Simulation summary

DFT-PBEsol predicts that Ti4N2PSe in P-6m2 has an enthalpy of formation of -1.56 eV/atom.
PET-OMat-S (machine-learned potential) predicts that Ni2GaSb in P-6m2, no. 187 has an enthalpy of formation of -0.26 eV/atom.
BLYP gives La2NSeF in C2/m, no. 12 (remark: doubtful: it includes the strain energy of another functional's geometry) an enthalpy of formation of -2.52 eV/atom.
DFT-r2SCAN gives La2AgZn3 in Cm, no. 8 an enthalpy of formation of -0.37 eV/atom.